First-principles data

trigonal aluminum tin oxide AlSnO3 in P-31m, No. 162 by MS-PBEl -> computed smallest direct gap 2.144 eV
monoclinic Zn5S2SeTe2 in Cm, No. 8 by DD-r2SCANH+SOC -> computed smallest direct gap 2.243 eV
tetragonal mercury zinc selenide Hg3ZnSe4 in I-42m, No. 121 by HISS -> computed smallest direct gap 0.745 eV, hole mass (harmonic mean over directions) 0.146 m_e
tetragonal zinc gallium tin nitride ZnGa2SnN4 in I-4, No. 82 by HSE06 -> computed smallest direct gap 1.982 eV, hole mass (harmonic mean over directions) 0.354 m_e